{"compound": "CrGe", "space_group": "P6/mmm", "method": "HISS", "computed E_gap [eV]": 0.00}
{"compound": "CoPt3Se8", "space_group": "R-3m", "method": "PBEsol+DMFT", "maximum PM-phase persistent d-shell moment [μB]": 0.073, "largest instantaneous d-shell magnetic moment [μB]": 1.322}
{"compound": "HfPtSi", "space_group": "#62", "system": "Mn substitutional on Pt (Mn_{Pt}), 1-in-8 replacement", "method": "r2SCAN", "unit-cell edge length a [Å]": 6.539, "lattice constant b [Å]": 3.884, "unit-cell edge length c [Å]": 7.532, "average of the 12 shortest interatomic distances from the doping site [Å]": 2.796, "change in average atomic volume [%]": -0.372}
{"compound": "MgSc2Au4Al", "space_group": "#166", "system": "Sn substitutional on Mg (Sn_{Mg}), 1-in-4 replacement", "method": "PBEsol", "substitution energy E_sub [eV]": 0.35}